## CaMg3 [P6_3/mmc], (0001) face, 10.6 Å thick film
HSE results
calculated energy gap: 0.00 eV